Computed values

ordered Ba0.5Sr1.5Ge (Pmc2_1, no. 26) by r²SCAN -> ⟨ε_∞⟩ 13.87
N4Ta2Zn (Fd-3m, no. 227) by r²SCAN -> ⟨ε_∞⟩ 11.04